Simulation summary

compound	symmetry	functional	result
TlCl3	C2/m	r2SCAN+rVV10	thallium 6s occupation number per atom 1.0; centroid of the occupied Tl 6s PDOS (E_VBM = 0) -5.38 eV; thallium 6p occupation number per atom 1.3; chlorine 3p occupation number per atom 5.3; centroid of the occupied Cl 3p PDOS (E_VBM = 0) -1.11 eV
Ni3PoO6	R3	DFT-HSE06	magnitude of the largest Ni magnetic moment within atomic spheres 1.71 μ_B
KLiMoCl6	Cc	r2SCAN+U+rVV10	effective hole mass parallel to b 4.6 m_0; hole effective mass along a direction 6° from [10−1] 5.2 m_0; m* of holes at 31° from the normal to (100) 7.0 m_0
ordered AgTe1.5S0.5	Cc	r2SCAN+rVV10 shifted to the HSE06 gap	computed E_onset − E_g 0.40 eV; direct absorption onset at α = 10 μm⁻¹ 1.05 eV; α_dir(589 nm) 78 per μm; maximum theoretical PV efficiency for a 0.5-micrometer-thick absorber (direct absorption only) 8.1 %